| Formula | Symmetry | System | Theory | Remark | Substitution energy [eV] |
|---|---|---|---|---|---|
| wolframite-type InVO4 | P2/c | Pb substituting for In, 1 in 4 | HSE06 | doubtful: it includes the strain energy of another functional's geometry | 2.5 |